r²SCAN+rVV10 gives hydroxylated monoclinic-phase HfO$_{2}$(-111) with 2.3 terminal OH/nm² and 2.3 bridging OH/nm², after adsorbing 1.5 HCl/nm² (in-plane supercell area: 1.31 nm2) an avg. Bader partial charge prior to modification, surface O binding 1 added H of -1.25 e and a mean atoms-in-molecules (AIM) Bader charge after the modification for surface O having 1 added H in its coordination shell of -1.24 e. r²SCAN+rVV10 gives a loss peak (mostly the Ge-H stretch of GeH bonded to three Ge) in the infrared difference spectrum (after less before, reacting groups only, field normal to the surface, 20 cm-1 line width) of the step GeH4(g) → GeH3* + H* (at two bonded surface atoms (bare Ge and bare Ge)) on Ge(110) covered with hydrogen except at the reacting site (slab model with a cell area of 1.4 nm²) (remark: the product may have lower forms) a harmonic frequency of 2019 cm⁻¹. B2GP-PLYP-D3(BJ)//ωB97X-D3(BJ) gives the gas-phase dissociative ionization e⁻ + Hnacnac → CH3NC(CH3)CHCCH3⁺ (rearranged) + NHMe + 2 e⁻ (parent molecule: N,N'-dimethyl-2,4-pentanediimine (enamine)) (remark: this method's mean absolute error is over its lab check's limit) a thermochemical threshold E$_{th}$(0 K) of 9.46 eV. DFT-LDA gives Pca2₁ HfO$_{2}$ with Gd on 3.12% and Nb on 3.12% of the cation sites (stress-free, Hf$_{30}$GdNbO$_{64}$ SQS supercell, one configuration) (remark: not checked against measurements) a mean high-frequency relative permittivity of 5.21. r²SCAN+rVV10 gives the reaction O-H* + MoO2Cl2 → O-MoO2Cl* + HCl at a full inhibitor layer of bis(dimethylamino)dimethylsilane (bound by SiMe2(NMe2)2 + H* → SiC4H12N* + C2H7N; 2.1 per nm²), less one molecule per cell, on amorphous SiO$_{2}$ surface with an OH density of 4.1 nm⁻² (1.45 nm² periodic slab model) (remark: not checked against measurements; a higher saddle may lie on the way; an unconfirmed saddle; one patch of a glass that a learned potential made; the reference layer relaxed to a lower form; the slab has a lower form) a transition-state energy relative to the separated reactants of 0.05 eV and an activation energy from the adsorbed state of 0.76 eV. LAK predicts that LaSn2 [Cmmm] (r2SCAN structure, axes a < c < b) has an areal ballistic conductance for transport normal to the (111) plane of 0.402 ×10¹⁵ S/m². optB88-vdW//rev-vdW-DF2 predicts that the elementary step Al(C$_{2}$H$_{5}$)$_{2}$F* + * → Al(C$_{2}$H$_{5}$)F* + C$_{2}$H$_{5}$* on Al-terminated RuAl(100) (remark: the same calculation in rev-vdW-DF2 missed its lab check) has an activation energy from the adsorbed reactant of 0.81 eV and an E$_{TS}$ relative to the gas-phase reactant of -1.32 eV. r²SCAN with HSE06 band edges + a hydrogenic model with r²SCAN's band mass predicts that a Sn-for-Zn substitution (Sn$_{\mathrm{Zn}}$) in B4 ZnO (remark: the host's gap may be too narrow) has a trap level E$_{t}$ − E$_{v}$ (2+/1+) of 2.41 eV and a trap depth E$_{c}$ − E$_{t}$ (2+/1+) of 0.13 eV. r²SCAN with HSE06 band edges predicts that a Ti-for-Al substitution (Ti$_{\mathrm{Al}}$) in monoclinic ScAl$_{7}$N$_{8}$ [No. 8] (ordered-alloy cell, site 2a, N coordination number 4, mean interatomic distance to these N atoms 1.91 Å) (remark: this method missed its lab check) has a highest stable defect charge state of 1 e and a lowest stable charge state of -1 e. r2SCAN meta-GGA gives a Zn atom (bonded to 4 O; 2.53 Å from the defect) at interstitial H (charge -1; as a hydroxyl; nearest metals In at 2.4 Å, Zn at 2.5 Å, Ga at 2.6 Å, Zn at 2.9 Å and In at 3.0 Å) in InGaZnO$_{4}$ in the amorphous phase (remark: not checked against measurements; a learned potential made the glass; the structure isn't a minimum in HSE06; it may ionize in a larger cell; metals trap two of the electrons, and in HSE06 such forms are almost never as stable as charge +1; without the cell's charged background, about 0.2 eV higher per unit of positive charge; with the core hole its sign may differ) an initial-state Zn 1s core-level binding energy shift relative to the Zn average in the defect-free film of 0.01 eV and an initial-state chemical shift of the Zn 1s XPS binding energy from the same atom's defect-free value of 0.22 eV. r²SCAN+rVV10 predicts that Hf$_{0.5}$Zr$_{0.5}$O$_{2}$ (polar orthorhombic Pca2₁) doped with Y on 6.25% of the cation sublattice and charge-balanced by vacancies on 1.56% of O sites ((111) layer under equibiaxial strain of +3%, one Hf$_{15}$Zr$_{15}$Y$_{2}$O$_{63}$ special quasi-random cell, domain-wall-free polarization reversal through the tetragonal phase) (remark: the tetragonal structure is distorted) has a V$_{TS}$ per cation of 34.64 Å³ and a calculated E$_{g}$ (at the transition state) of 4.0 eV. DFT-LDA gives a 3-layer stack of GaS in AbbA BaaB AbbA stacking (sites lettered from the bottom, anions in capitals) (remark: not checked against measurements) a Δz between the facing atomic planes of layers 1 and 2 (bottom layer = 1) of 3.055 angstrom and a Δz between the facing atomic planes of layers 2 and 3 (bottom layer = 1) of 3.055 angstrom. ωB97X-D3(BJ) gives gaseous Se(NMe2) (name: (dimethylamido)selenium) an interatomic distance d(Se-N) of 1.776 angstrom. rev-vdW-DF2 predicts that tin–nitrogen-vacancy complex, with tin on the boron sublattice, in a free-standing hexagonal BN monolayer (remark: such values missed their lab check) has a trap level E$_{t}$ − E$_{v}$ (1+/0) of -0.37 eV, a Fermi-level position of the +1/0 charge-state transition, with the vacuum level as zero of -6.34 eV, a trap level E$_{t}$ − E$_{v}$ (0/1−) of 3.78 eV and a Fermi-level position of the 0/-1 charge-state transition, with the vacuum level as zero of -2.19 eV. PBEsol on HSE06 geometries gives Ga on Si's site next to Zn on Si's site in diamond cubic Si [Fd-3m] (charge 0, spin 1/2, about Cs symmetry, nucleus: Si with 1 Zn at 2.32 Å and 3 Si at 2.33 to 2.36 Å, 4.06 Å from the atom with the most spin) (remark: probably depends on the cell's size) a site spin magnetisation (Voronoi-cell integration) of 0.007 electrons. r²SCAN+rVV10 gives (Zn, Ge)-codoped w-GaN with Zn on 4.17% and Ge on 4.17% of cation sites (unstressed single-domain crystal, disorder represented by a single Ga$_{44}$Zn$_{2}$Ge$_{2}$N$_{48}$ quasirandom cell) (remark: not checked against measurements) an e$_{33}$ of 0.78 C/m2, an e$_{31}$ of -0.44 C/m2, an e$_{15}$ of -0.31 C/m2 and an effective thin-film piezoelectric coefficient e$_{31}$,f of -0.63 C/m2. HSE06 hybrid DFT predicts that the P-P pair (P$_{\mathrm{Si}}$–P$_{\mathrm{Si}}$) in beta-Si$_{3}$N$_{4}$ (charge +1, spin 1/2, about C1 symmetry, nucleus: N with 1 P at 1.69 Å and 2 Si at 1.72 to 1.76 Å, 1.69 Å from the atom with the most spin) (remark: this charge is never the stable one) has a ¹⁴N A-tensor eigenvalue of smallest magnitude of 43.3 MHz, a principal component of A(¹⁴N) with the second-largest magnitude of 44.5 MHz, a largest-magnitude principal value of the ¹⁴N hyperfine tensor of 57.0 MHz and a core-polarization correction to the ¹⁴N Fermi-contact hyperfine coupling of -2.89 MHz. HSE06 hybrid DFT gives interstitial O in a Ti$_{3}$AlC(001)/m-HfO$_{2}$(001)/Ti$_{3}$AlC(001) stack (at interface 2, 2.1 Å away from the last atomic plane of the electrode, 7.5×10¹³ cm⁻²) (remark: one site in one model; includes a wider rearrangement of the stack; run without spin; not checked against measurements) an E$_{form}$ (E$_{F}$ = electrode Fermi level, μ referenced to molecular O$_{2}$) of -5.31 eV. r²SCAN+rVV10 predicts that Co interstitial inside the layer of free-standing monolayer 2H-MoTe$_{2}$ (remark: not checked against measurements) has a q = 0 formation energy w.r.t. hcp Co of 1.44 eV. HSE06 on r²SCAN+rVV10 geometries gives an α-PbO$_{2}$-type TiO$_{2}$ supercell (16 formula units) containing 1 Mg on the Ti sublattice and 1 oxygen vacancy (most stable arrangement identified, P1 cell fully relaxed at 0 GPa) (remark: not checked against measurements; the α-PbO2-type cell's phonons weren't tested) a calculated E$_{g}$ of 4.3 eV. RPBE predicts that a near-interface Ga dangling bond with three N back-bonds at SiO$_{2}$ on both polar faces of Al$_{0.25}$Ga$_{0.75}$N (0.6 Å into the Al0.25Ga0.75N from interface 1, the metal face, (0001), of Al0.25Ga0.75N against SiO2, total charge 0, reaction: Ga• + H2 → Ga-H + H) (remark: one path at one site in one model; the H2 is bound to the site; the released atom ends up bonded, not free; not checked against measurements) has a relative energy of the initial state (zero: separated neutral dangling bond and H$_{2}$ gas molecule) of 0.11 eV, an E$_{TS}$ relative to neutral DB + H$_{2}$(g) of 1.41 eV, a formation energy of the final state from the neutral dangling bond and gas-phase H$_{2}$ of 0.35 eV and an E(separated products) − E(separated reactants) of 1.53 eV. a collision-limit estimate on PBE0-D3(BJ) predicts that the gas-phase reaction AsCl2(NHMe) → AsCl2 + NHMe (remark: not checked against measurements) has an upper-limit estimate of log10(k$_{∞}$ / s⁻¹) at T = 200 °C of -9.9, an upper-limit estimate of log10(k$_{∞}$ / s⁻¹) at T = 300 °C of -4.9 and an upper-limit estimate of log10(k$_{∞}$ / s⁻¹) at T = 400 °C of -1.4. PBE0-D3(BJ)/SMD//B3LYP-D4 with no outer waters predicts that the aqueous conversion of [Cu(C4H4O6)(H2O)3] (octahedral, doublet, ligand bound by 1 alcohol OH and 2 carboxyl O, protonated at alcohol O and coordinated alcohol O) to [Cu(C4H4O6)(H2O)2] (square pyramidal, doublet, ligand bound by 1 alcohol OH and 2 carboxyl O, protonated at alcohol O and coordinated alcohol O) (balanced by liquid water; ligand, in any protonation state: L-tartrate) (remark: not checked against measurements) has a standard Gibbs free energy change at 25 °C of 1.0 kJ/mol. LDA on r²SCAN+rVV10 geometries gives a Pbcn TiO$_{2}$ (110) slab model (α-PbO$_{2}$ prototype, 3 cation layers, no substrate) (indices based on a 4.5 × 5.5 × 4.9 Å unit cell, bare surfaces) (remark: not checked against measurements) a surface energy (mean of both faces) of 1.1 J/m^2 and an absolute difference in E$_{vac}$ between the top and bottom surfaces of 0.00 eV.